r2SCAN run on SrLa2TaS6Cl (space group P2_1), (10-2) surface plane finished: E_surf = 0.39 J/m^2
r2SCAN run on KLa3S2F6 (space group P4mm), (111) surface plane finished: E_surf = 0.66 J/m^2
LDA run on Hf3Hg2N2 (space group R-3m), compare: mixture finished: LDA equilibrium volume = 15.13 Å³ per atom, energy of formation ΔE_f (DFT-LDA) = -1.286 eV atom⁻¹
r2SCAN+U run on Li2GaRhTi2O8 (space group P2_12_12_1) finished: B_0 = 139 GPa
r2SCAN+rVV10 run on KBa3(CN2)(N3)F4 (space group Cmme) finished: ρ = 4.10 g/cc, E_hull (compound itself excluded from the hull) = 24 meV atom⁻¹, cohesive energy of the solid = 5.20 eV atom⁻¹
r2SCAN+rVV10 run on Cs3Ni3In5 (space group R-3m) finished: magnetization M = 0.00 μB/atom
r2SCAN run on RbSc3O5 (space group R32) finished: volume = 13.6 Å³ per atom
r2SCAN run on Ba3ZnNb32O56 (space group Pm) finished: ρ = 6.27 g/cc, cohesive energy of the solid = 6.76 eV atom⁻¹